r²SCAN run on InPdTh (P6̄2m, No. 189) finished: states at the Fermi level per eV per atom of its element (Th 6d) = 0.68, states at the Fermi level per eV per atom of its element (Th 5f) = 0.16, states at the Fermi level per eV per atom of its element (Pd 4d) = 0.10, states at the Fermi level per eV per atom of its element (In 5s) = 0.019, states at the Fermi level per eV per atom of its element (In 5p) = 0.30
r2SCAN+rVV10 run on HgRb₂Cs₂Sb₂ (R3̄m, No. 166) finished: theoretical least direct gap with spin-orbit coupling = 1.14 eV
r²SCAN run on Zr4AuAlN2 (P-6m2) finished: mean interband ε2 from 800 to 2500 nm = 34
r²SCAN run on La2Ni3PtAs4 (P-4m2) finished: reflectance (450 nm) = 44 %, reflectance (550 nm) = 44 %, reflectance (633 nm) = 46 %, reflectance (650 nm) = 47 %
r²SCAN run on GaIn₂Ca₃ (P3̄m1, No. 164) finished: plasma frequency = 6.16 eV, rms Fermi velocity = 9.53 ×10⁵ m/s, resistivity times mean free path = 12.6 ×10⁻¹⁶ Ω m², lowest plasma frequency = 6.14 eV, highest plasma frequency = 6.17 eV, resistivity times mean free path along best axis = 12.6 ×10⁻¹⁶ Ω m²
r²SCAN run on Zn₅AuAg₂ (I4/mmm, No. 139) finished: formation energy = -0.1 eV/atom
r2SCAN+U shifted to the HSE06 gap run on Cr₂CaF₁₀ (C2, No. 5) finished: refractive index at long wavelengths = 1.55, electronic permittivity = 2.40, refractive index at 589 nm = 1.57, birefringence at long wavelengths = 0.163, birefringence at 589 nm = 0.181, Abbe number = 32
r2SCAN+U shifted to the HSE06 gap run on Mn2FeSbO6 (P21/c) finished: refractive index at 589 nm (at 44° from a) = 2.20, refractive index at 589 nm (at 13° from c) = 2.23, refractive index at 589 nm (nearly perpendicular to the ac plane) = 2.26
r2SCAN+rVV10 run on La2AsS (P4/mmm) finished: permittivity at 633 nm (ε1) = 5.2, permittivity at 633 nm (ε2) = 3.1
r2SCAN+rVV10 run on Sr₂TeSe (R3̄m, No. 166) finished: bulk over shear modulus = 1.54, longitudinal sound speed = 4.03 km/s, transverse sound speed = 2.38 km/s, mean sound speed = 2.63 km/s, Debye temperature = 243 K, minimum lattice thermal conductivity = 0.47 W/(m K)
r²SCAN run on Ga₄Pt₃MnSr₂ (P4̄m2, No. 115) finished: plasma frequency = 3.14 eV, rms Fermi velocity = 3.90 ×10⁵ m/s, resistivity times mean free path = 20.4 ×10⁻¹⁶ Ω m², lowest plasma frequency = 2.32 eV, highest plasma frequency = 3.48 eV, resistivity times mean free path along best axis = 16.4 ×10⁻¹⁶ Ω m²
r²SCAN run on RaSr₂OsO₈ (P2/m, No. 10) finished: theoretical band gap = 0.4 eV